At the hybrid DFT (HSE06) level, B on Si's site next to Pt on Si's site in diamond cubic Si (Fd-3m) (in its lowest form at each charge) shows a relaxation volume of the defect with charge +1, electron chemical potential at the VBM of -19.2 Å^3, an Ω_rel for q = +1 with E_F at the conduction-band minimum of -22.1 Å^3, a linear strain dependence of the formation energy under in-plane biaxial tension on (001), defect charge +1, Fermi level pinned at the valence band edge of 148 meV/%, a dE_f/dε for uniaxial stress ∥ [110] (ε > 0 in tension, q = +1, E_F = E_VBM, min. over orientations) of 67 meV/% and a maximum strain derivative of the defect formation energy over orientations, uniaxial tension along [110], charge state +1, Fermi level at the VBM of 71 meV/%.